Calculated properties

r²SCAN on HSE06 geometries run on silicon, Mnᵢ–Au_Si, charge +1, spin 3/2, about C3v symmetry, nucleus: Si with 4 Si at 2.35 to 2.42 Å and 1 Mn at 2.77 Å, 2.77 Å from the atom with the most spin, mean of 3 alike (remark: may be spin-contaminated; sensitive to the k-mesh; the isotropic part lacks core polarization) finished: ²⁹Si isotropic hyperfine coupling constant = -5.09 MHz, ²⁹Si anisotropic HFCC A_aniso (A∥ = A_iso + 2A_aniso) = -1.67 MHz
r²SCAN+rVV10 run on amorphous InGaZnO₄ with a surface OH density of 6.9 nm⁻², surface O atom (bonded to Ga and Zn, and to Sn of the adsorbate; 0.8 Å below the adsorbate-free surface's top heavy atom) beside the adsorbed product of the step O-SnBr3* + H2O → O-SnBr2(OH)* + HBr (earlier: SnBr4 binds at O-H and loses Br as HBr), coverage 0.86 × 10¹⁴ cm⁻² (remark: one small patch, and a learned potential made the glass; the surface is metastable, as it has a lower form; the product may have lower forms) finished: bond length d(O-Ga) = 1.83 Å, bond length d(O-Zn) = 1.87 Å, d(O–Sn_ads) = 2.10 Å
r²SCAN ΔSCF on r²SCAN+rVV10 geometries run on Ru(0001) with one hcp-bound O atom per four top-layer Ru atoms (2×2 periodicity), C atom (in C8H20N2Si; bonded to 3 H and C; C-C 1.52 Å) of reacted SiH2(NHtBu)2 (split into C8H20N2Si (on O and Ru) and 2 × H (on Ru)), coverage 0.57 × 10¹⁴ cm⁻² (remark: its lab check passed, but had no case like this; other products may be lower) finished: C 1s core-level binding energy relative to E_F (calibrated against one experimental peak) = 284.32 eV
r²SCAN+rVV10 run on a single Pd adatom at a close-packed step of fcc Co(100) (remark: this method missed its lab check on metal adatoms) finished: adsorption energy of the adatom attached to the step from the lower terrace, free-atom reference (negative = bound) = -4.670 eV
LAK on r²SCAN geometries run on indium gallium oxide (amorphous, 1 In per 2 Ga), O atom (bonded to 1 In and 2 Ga; 3.81 Å from the defect) at interstitial H (charge +1; as a hydroxyl; nearest metals Ga at 2.4 Å, Ga at 2.5 Å, In at 2.6 Å, Ga at 2.9 Å and In at 3.3 Å) (remark: such values missed their lab check; a learned potential made the glass; includes a lasting rearrangement of the glass) finished: ¹⁷O QCC (C_Q) = -5.78 MHz
HSE06 on r²SCAN geometries run on gallium zinc oxide (amorphous, 5 Ga per 1 Zn), O atom (bonded to 4 Ga; 2.93 Å from the defect) at an O vacancy holding two H (charge +2; as one H on metal and a hydroxyl; the missing O was bonded to 3 Ga; nearest metals Ga at 1.9 Å, Ga at 2.0 Å, Ga at 2.1 Å, Zn at 3.0 Å and Ga at 3.1 Å) (remark: such values missed their lab check; a learned potential made the glass) finished: ¹⁷O QCC (C_Q) = 3.17 MHz
RPBE//r²SCAN+rVV10 run on α-cristobalite SiO₂(101) with 4.9 Si-CH₃ per nm², etch step (*O)3Si(CH3) + HF(g) + H2O(g) → (*O)2SiF(CH3) + *OH + H2O(g) (HF breaking the Si-O back bond, with H2O as the proton's relay), simulation box with 1.63 nm² in-plane area (remark: not checked against measurements) finished: total adsorption energy of the two co-adsorbed reactants (negative for exothermic adsorption) = -0.18 eV, ΔE (separated reactants → separated products) = 1.20 eV, reaction energy from separated reactants to separated products at the most favorable site found = -0.05 eV, reaction energy from separated reactants to adsorbed products = 1.35 eV
hybrid DFT (HSE06) run on monoclinic hafnium oxide (P2₁/c), W_Hf–Al_Hf, charge -2, spin 3/2, about C1 symmetry, nucleus: Hf with 7 O at 2.03 to 2.27 Å, 3.12 Å from the atom with the most spin (remark: hardly checked against measurements for such a metal; the isotropic part lacks core polarization) finished: isotropic hyperfine coupling constant of ¹⁷⁷Hf = 6.60 MHz, ¹⁷⁷Hf anisotropic hyperfine parameter b (A∥ = a + 2b) = 0.15 MHz
r²SCAN+rVV10 run on unsupported 6-cation-layer HfO₂ (1̄11) slab cleaved from the monoclinic P21/c phase, with 2 H2O taken up on each face, doped with 1 La for Hf and 1 interstitial H per 44 Å² cell, dopants in the second cation layer (remark: not checked against measurements) finished: average effective coordination number of La = 6.8, average bond length d_avg at the La site = 2.345 Å, mean net atomic charge of La from Bader analysis = 2.15 e, shortest d(La–H) = 3.21 Å, average change in the vectors between bonded atoms far from any dopant = 0.01 Å
DFT (r2SCAN) run on gallium nitride, Ge_Ga–Fe_Ga, M_tot = 5 μ_B at q = +1, M_tot = 4 μ_B at q = 0 finished: offset ΔQ of the potential energy curve minima for charge states +1 and 0 = 0.89 amu^½ Å, maximum atomic displacement between charge states +1 and 0 = 0.07 Å
rev-vdW-DF2 run on the reaction SiH3Cl* → SiH3* + Cl* on Co/Si-terminated CoSi(100) precovered with 4.3 PF3 per nm², 1.17 nm² cell (remark: this method missed its lab check on clean surfaces' barriers; it may split as it lands) finished: E_TS − E_IS, with the adsorbed reactant as initial state = 0.73 eV
r²SCAN on r²SCAN+rVV10 geometries run on bare RuAl(110), surface Ru atom (bonded to 6 Al and 4 Ru, and to N of the adsorbate; 0.1 Å above the adsorbate-free surface's top heavy atom) beside intact adsorbed EtNH2, coverage 1.00 per nm² finished: Bader effective charge of ruthenium in the ground state = -1.50 e, final-state partial charge on Ru from Bader analysis, including the charge of the core hole = -1.37 e
hybrid DFT (HSE06) run on wurtzite AlN (P63mc), O on N's site next to Zr on Al's site, charge -1, spin 1/2, about Cs symmetry, nucleus: Al with 4 N at 1.85 to 1.89 Å, 3.32 Å from the atom with the most spin, mean of 2 alike (remark: the isotropic part lacks core polarization) finished: ²⁷Al principal hyperfine constant A_ii (smallest in magnitude) = 22.0 MHz, aluminum-27 A-tensor principal value ranked second by magnitude = 22.4 MHz, ²⁷Al principal hyperfine constant A_ii (largest in magnitude) = 26.4 MHz
r²SCAN ΔSCF on r²SCAN+rVV10 geometries run on amorphous Al₂O₃ with a surface OH density of 7.2 nm⁻², C atom (in C12H33N4Zr; bonded to 3 H and C; C-C 1.52 Å; one of 3 alike) of reacted Zr(NEtMe)4 (turned into C12H33N4Zr (with H from the slab, on O)), coverage 0.45 × 10¹⁴ cm⁻² (remark: its lab check passed, but had no case like this; one small patch, and a learned potential made the glass; the surface is metastable, as it has a lower form; other products may be lower) finished: binding energy E_b of the carbon 1s level with respect to the vacuum level of the surface without adsorbates (calibrated to one measured line) = 290.26 eV
ωB97M-V/SMD//B3LYP-D4 with no outer waters run on the aqueous equilibrium [Cu(H2O)6]²⁺ + C5H8NO2⁻ ⇌ [Cu(C5H8NO2)(H2O)4]⁺ + 2 H2O, ligand, in any protonation state: L-prolinate (remark: this method missed its lab check; the method's mean absolute error on like measurements is 9.3 log units) finished: log10 of the association constant at 25 °C = 18.7, standard Gibbs free energy of reaction at 25 °C = -106.8 kJ mol⁻¹
DFT (r2SCAN) run on Ti substituting for Ru at the coincidence interface of RuAl(110) with O-terminated α-quartz SiO2(0001), one solute atom per 1.26 nm², matched at 10:6 surface cells, rotated by 0°, SiO2 strained by 1.1% and -1% (remark: this method missed its lab check; an idealized interface, with no sites tried inside the SiO2; the partner has distorted; may not be fully relaxed; the host has moments that may be an artifact; the interface was relaxed in a higher electronic state; the conductor would break within itself first; the fracture surfaces are metastable; the bare oxygen-rich face may have a lower form) finished: effect of solute on work of separation, per solute atom, Rice-Wang (positive = cohesion-enhancing, negative = embrittling), RuAl-side fracture surface carrying the solute = 0.14 eV, solute-induced change in the work of separation per unit area, with the solute left on the RuAl fracture surface = 0.02 J/m²
r²SCAN+rVV10 run on P-doped amorphous SiO2 (PSG) with eight Si atoms for every P atom (simulation cell Si₃₂P₄O₇₄), reaction Si-O + CH3OH → Si-OCH3 + H-O of one molecule with one Si-O bond, reacted configuration for one typical 1.62 Å bond, starting first shell of attacked Si: 4 O, of departing O: 2 Si, starting angle at O 131° (remark: the glass is a bond-switching model) finished: q_Bader(attacked Si) = 3.25 e, net Bader charge on the departing O = -1.48 e, Bader charge on the O atom of the molecule = -1.40 e, Bader charge of the transferred hydrogen = 0.67 e
hybrid DFT (HSE06) run on zircon-type hafnium silicate, point defect Sc_Hf, charge +1, spin 1, about C1 symmetry, nucleus: Si with 4 O at 1.60 to 1.71 Å, 1.71 Å from the atom with the most spin (remark: a lower, rearranged state exists; the isotropic part lacks core polarization) finished: eigenvalue of A(²⁹Si) closest to zero = 12.9 MHz, ²⁹Si A-tensor principal component of second-largest magnitude = 13.7 MHz, largest-magnitude principal component of A(²⁹Si) = 14.9 MHz
DFT (r2SCAN) run on gallium zinc oxide (amorphous, 1 Ga per 2 Zn), H atom (neighbours Zn at 1.65 Å (which has 3 O), Zn at 1.71 Å (3 O); nearest O at 2.91 and 2.96 Å) at an O vacancy holding one H (charge 0; as H on metal; the missing O was bonded to 1 Ga and 2 Zn; nearest metals Zn at 1.7 Å, Ga at 1.9 Å, Zn at 2.3 Å, Zn at 3.2 Å and Zn at 3.4 Å) (remark: not checked against measurements; a learned potential made the glass; it may ionize in a larger cell; this form is never the stable one in HSE06) finished: isotropic ¹H HFCC = 163 MHz, principal ¹H hyperfine coupling constant of least magnitude = 159 MHz, intermediate-magnitude principal value of the ¹H hyperfine tensor = 161 MHz, ¹H hyperfine interaction along the principal axis of strongest coupling = 169 MHz
DFT (r2SCAN) run on indium gallium oxide (amorphous, 3 In per 1 Ga), In atom (with a share of the trapped electrons; neighbours O at 2.08, 2.08 and 2.31 Å; nearest metal In at 2.66 Å; 3.72 Å from the defect) at interstitial H (charge -1; as a hydroxyl; nearest metals In at 2.5 Å, In at 2.5 Å, In at 2.8 Å, In at 3.0 Å and In at 3.3 Å) (remark: not checked against measurements; a learned potential made the glass; it may ionize in a larger cell; metals trap two of the electrons, and in HSE06 such forms are almost never as stable as charge +1; includes a lasting rearrangement of the glass; without the cell's charged background, about 0.2 eV higher per unit of positive charge; with the core hole its sign may differ) finished: initial-state contribution to the In 1s binding energy shift from the average over In atoms in the defect-free film = 0.30 eV, initial-state ΔBE(In 1s) vs. the same atom without the defect = 0.08 eV
DFT (r2SCAN) run on indium zinc oxide (amorphous, 2 In per 1 Zn), O atom (of a hydroxyl; neighbours Zn at 2.09 Å (which has 3 O), In at 2.33 Å (6 O), In at 2.35 Å (6 O); H at 0.982 Å; 0.98 Å from the defect) at interstitial H (charge -1; as a hydroxyl; nearest metals Zn at 2.4 Å, Zn at 2.6 Å, In at 2.7 Å, In at 2.8 Å and In at 2.8 Å) (remark: not checked against measurements; a learned potential made the glass; it may ionize in a larger cell; metals trap two of the electrons, and in HSE06 such forms are almost never as stable as charge +1; without the cell's charged background, about 0.2 eV higher per unit of positive charge; with the core hole its sign may differ) finished: initial-state contribution to the O 1s binding energy shift from the average over O atoms in the defect-free film = 0.99 eV, initial-state ΔBE(O 1s) vs. the same atom without the defect = 1.38 eV
r²SCAN + Landauer transport run on Mn-decorated Σ5 (310)[001] symmetric tilt GB in face-centred cubic Ir, sitting substitutionally on Ir positions, solute excess counted as 4.28 solute atoms per nm² (remark: this method missed its lab check on pure metals' clean boundaries; the solute changed the boundary's structure; what a magnetic solute adds depends strongly on the functional; may not be converged) finished: additional specific resistance due to the solute = -0.013 fΩ m², RA product = 0.776 fΩ m², ⟨R⟩, average electron reflection probability = 61.3 %, conductance per area from the Landauer formula = 0.7904 ×10¹⁵ S/m²
PBEsol on HSE06 geometries run on gallium arsenide, V_As–Zn_Ga, charge state +1, total spin 1/2, point group approx. Cs (remark: this charge is never the stable one) finished: total spin-up minus spin-down population of the As atoms = 0.28 electrons, total spin-up minus spin-down population of the Ga atoms = 0.67 electrons, total spin-up minus spin-down population of the Zn atoms = 0.05 electrons
DFT (r2SCAN) run on titanium dioxide (I4₁/amd), anatase, uniaxial-stress tensile loading along [001] finished: transverse strain along [100] at 15% tensile strain = -4.4 %